When diffusion of the Si vacancy along the coincidence interface of Si-terminated CoSi2(111) with bcc Ta(110) (5:8 surface unit cells, twist angle 24.7°, in-plane strain in Ta of 0.5% and -1.5%) is calculated with RPBE (remark: the same calculation in r2SCAN missed its lab check; an idealized interface), the energy barrier to migration along [-101] is 1.86 eV, the energy barrier to migration along [1-21] is 1.86 eV, the lowest-direction migration energy relative to bulk is 0.22 eV and the migration barrier in the easiest direction minus the bulk's, plus the segregation energy is -1.09 eV.